Simulation summary

monoclinic O₂Zr, F–F complex (Fᵢ–F_O), charge -1, spin 1/2, on the O site with 3 Zr at a mean 2.09 Å, about C1 symmetry, nucleus: Zr with 7 O at 2.05 to 2.21 Å, 4.08 Å from the atom with the most spin by r²SCAN on HSE06 geometries (remark: hardly checked against measurements for such a metal; much of the isotropic part may be the PAW potential's error; the isotropic part is numerically unsure by about 3 MHz; the orbital term is left out, and may be large; the isotropic part lacks core polarization; in a test radical the isotropic part was over 25% off the all-electron value) -> ⁹¹Zr isotropic hyperfine coupling constant -4.57 MHz